First-principles data

ZrPtGa5 in P4/mmm was studied in DFT (r2SCAN), where its Fermi-level density of states equals 0.37 per eV per atom.